Simulation summary

r2SCAN predicts that V2MoTiN4 in P-6m2 (on the lattice of V2MoCrN4) has a single-crystal elastic constant C33 of 872.5 GPa, a single-crystal elastic constant C44 of 264.4 GPa, a ν_VRH of 0.254, an isotropic aggregate VP of 10.07 km/s, a transverse elastic wave velocity in the polycrystal of 5.785 km/s and an elastic Debye temperature θD of 926.4 K.